Calculated properties

When Cu2MgSnS4 (copper magnesium tin sulfide) [Pmn21] is calculated with DFT-r2SCAN, the shear modulus is 26 GPa and the elastic modulus is 70 GPa. We ran r2SCAN+rVV10 on KZnAs [P63/mmc] and found that its shear modulus is 28 GPa and its elastic modulus is 67 GPa.